First-principles data

We ran HSE06 on La₃TlRb₄O₈ in R3̄m and found that its computed band gap with SOC is 2.49 eV.
We ran r2SCAN+rVV10 on Ca₄Sr₂Sb₃F₂ in I4/mmm and found that its volume-normalized absorption cross section of a small nanosphere in water (400–700 nm) is 5.9 μm²/μm³ and its volume-normalized absorption cross section of a small nanosphere in water (700–1350 nm) is 6.1 μm²/μm³.
We ran r2SCAN on WTi in Cmmm and found that its number of 3d electrons per titanium atom in filled states is 2.9, its band center ε_3d − E_F of occupied Ti states is -1.46 eV, its number of 5d electrons per tungsten atom in filled states is 5.1 and its band center ε_5d − E_F of occupied W states is -2.13 eV.
When Mg₂Cs₂S₃ in C2/m is calculated with r2SCAN+rVV10 shifted to the HSE06 gap, the photon energy hν at the 1 per micron onset of direct absorption is 4.15 eV, the computed E_onset − E_g is 0.68 eV, the photon energy hν at the 10 per micron onset of direct absorption is 4.67 eV, the direct optical absorption coefficient α at λ = 589 nm is 0.00 per μm and the η_max of an ideal 0.5 μm thick solar cell (direct transitions only) is 0.3 %.
We ran HSE06 on ordered SrCuSb₀.₅P₀.₅ in P6̄m2 and found that its computed band gap E_g is 0.17 eV.
We ran r2SCAN on PdNi₃Ti₂ZrAs₄ in Pm and found that its Zr 4d projected DOS at the Fermi level (states/eV per Zr atom) is 0.24, its Ti 3d projected DOS at the Fermi level (states/eV per Ti atom) is 0.45, its Ni 3d projected DOS at the Fermi level (states/eV per Ni atom) is 0.19, its Pd 4d projected DOS at the Fermi level (states/eV per Pd atom) is 0.077, its As 4s projected DOS at the Fermi level (states/eV per As atom) is 0.005 and its As 4p projected DOS at the Fermi level (states/eV per As atom) is 0.072.
We ran r2SCAN+rVV10 shifted to the HSE06 gap on C13H18N2O7 in P1 and found that its refractive index at 589 nm for light polarized at 41° to a is 1.51, its index of refraction at 589 nm along a principal axis tilted 14° from b is 1.67 and its refractive index at 589 nm for light polarized at 49° to a is 1.79.
When Rb2Cd2TeO6 in C2/m is calculated with r2SCAN, the main component V_zz of the EFG tensor at Te is 2.30 ×10²¹ V/m² and the η_Q(Te) is 0.66.
We ran r2SCAN on PdIr₂Y₅ in I4/mcm and found that its saturation magnetisation μ_0M_s is 0.020 T and its spin polarization at the Fermi level is -6 %.
When Ba3Ta2S7 in I4/mmm is calculated with r2SCAN+rVV10, the ΔE_f is -1.86 eV per atom.
When Hf₂Si in Pnma is calculated with r2SCAN, the main component V_zz of the EFG tensor at Si is 2.43 ×10²¹ V/m² and the η_Q(Si) is 0.08.
When In₁₁K₈ in R3̄c is calculated with HSE06, the computed band gap E_g is 0.00 eV.
When GaRhTh in P6̄2m is calculated with r2SCAN, the L* (CIELAB colour) is 77, the CIELAB a* is 2, the color parameter b* is 2 and the CIELAB chroma C* is 3.
When PdCsCl₃ in Pm3̄m is calculated with r2SCAN+rVV10, the conduction-band effective mass is 0.55 m0.
We ran r2SCAN on Rh₂KAs₂ in I4/mmm and found that its reflectance at 450 nm is 44 %, its reflectance at 550 nm is 41 %, its reflectance at 633 nm is 35 % and its reflectance at 650 nm is 34 %.
We ran r2SCAN+U on paramontroseite VO₂ in Pnma and found that its Im ε_inter at ħω = 3 eV is 1.9 and its Im ε_inter at ħω = 5 eV is 6.1.